r2SCAN+U run on Co13O16 [R-3m] finished: E_f = -1.15 eV atom⁻¹
DFT-r2SCAN run on monoclinic Ba₃SrCa₄Si₄ [#6] finished: net magnetization = 0.00 μB/atom
r2SCAN+rVV10 run on orthorhombic Fe₂Au₅As₃ [#31] (remark: the magnetic order is undecided) finished: net magnetization = 0.16 μB/atom
DFT-r2SCAN run on rhombohedral BaIn₂Ge₂As₂ [#166] finished: E_f = -0.54 eV atom⁻¹
r2SCAN+U run on orthorhombic Ni₂SiO₄ [#74] finished: E_f = -2.05 eV atom⁻¹ [expt.: Ni2SiO4 (Pnma): formation enthalpy = -335.85 kcal/mol (298 K)]
PBEsol+DMFT at 600 K, paramagnetic run on triclinic Co₂As₂O₅ [#2] finished: maximum DMFT instantaneous local moment √⟨m_z²⟩ = 2.91 Bohr magnetons, DMFT long-time local moment along one axis in the paramagnetic state, maximum over sites = 2.89 Bohr magnetons, DMFT band gap in the paramagnetic phase = 3.4 eV
DFT-r2SCAN run on monoclinic InAl₃N₄ [#8] finished: E_f = -1.17 eV atom⁻¹
DFT-r2SCAN run on orthorhombic Ta₂MoN₅ [#71] finished: crystallographic density Dx = 9.31 g/cm^3, energy relative to competing phases = 231 meV atom⁻¹, cohesive energy of the solid = 6.47 eV atom⁻¹, D(EF) = 0.14 per eV per atom